Computed values

## TiN(100) (bare) vs. a-Si3N4 (NH2: 4.3 nm⁻², NH: 4.3 nm⁻²), initial uptake of bis(ethylcyclopentadienyl)ruthenium after the inhibitor ethanol (100 Pa; a full layer wherever it stays), precursor at 10 Pa
transition-state theory on rev-vdW-DF2//r2SCAN+rVV10 (no better than guessing on published processes) results
remark: this method missed its lab check on sticking probabilities; first steps on ideal surfaces, not a film's selectivity; one patch of a glass that a learned potential made; the slab has a lower form; this approach missed its lab check on selectivity; uptake on Si3N4 is rough; uptake on TiN(100) is rough
log10 of the uptake rate on TiN(100) over that on Si3N4 at 150 °C: -4.1
log10 of the uptake rate on TiN(100) over that on Si3N4 at 250 °C: -3.2
log10 of the uptake rate on TiN(100) over that on Si3N4 at 350 °C: -2.6